DFT results

SevenNet-0 (machine-learned potential) gives triclinic BaBO3 in P1 a lowest zone-center optical phonon frequency (negative if imaginary) of 49.80 cm⁻¹.
LDA predicts that trigonal ZrCu2As2 in P-3m1 has a lowest zone-center optical phonon frequency (negative if imaginary) of 83.27 cm⁻¹.
PBEsol gives BaMg2N2 in P-3m1 a lowest zone-center optical phonon frequency (negative if imaginary) of 79.91 cm⁻¹.
HSE06 gives monoclinic CuLi5O4 in C2/m (-1% biaxial strain in the (100) plane) a lowest zone-center optical phonon frequency (negative if imaginary) of 263.1 cm⁻¹.
HSE06 gives rhombohedral SnCdLi2Br6 in R3 (+1.5% biaxial strain in the (10-10) plane) a lowest zone-center optical phonon frequency (negative if imaginary) of 42.45 cm⁻¹.
r2SCAN gives trigonal PbBaBO3Br in P3 a lowest zone-center optical phonon frequency (negative if imaginary) of 52.27 cm⁻¹, a mean high-frequency relative permittivity of 3.138, a long-wavelength refractive index n∞ averaged over polarisation directions of 1.771 and a birefringence (ne − no) of -0.025.
PBEsol predicts that monoclinic BeMg2S3 in Cc has a lowest zone-center optical phonon frequency (negative if imaginary) of 92.06 cm⁻¹.
MACE-MPA-0 (machine-learned potential) gives cubic AlCoMn2 in F-43m (+0.5% uniaxial strain along [001]) a lowest zone-center optical phonon frequency (negative if imaginary) of 164.9 cm⁻¹.